First-principles data

GGA-PBEsol gives the band of the Si-H stretch of SiH bonded to three Si (one mode per cell) at the reacting site before the step Si-H* + SiMe3(NMe2) → Si-SiMe3* + HNMe2 on H-passivated Si(100)-2×1 surface made up of H–Si–Si–H dimers (cell area 1.2 nm²) (remark: not checked against measurements) an infrared band strength per cell for out-of-plane polarisation of 13 km/mol.